Formula & Symmetry & System & Functional & Average volume per atom [Å³/atom] \\
\hline
FeBeSi2 & Fm-3m & - & r2SCAN & 10.2 \\
YRhSe3 & P-1, #2 & no spin & r2SCAN+rVV10 & 24.2 \\
La6VN & P21/m, #11 & - & r2SCAN & 31.0 \\
Ca2PtHgAs2 & Pmmn, #59 & - & r2SCAN & 23.1 \\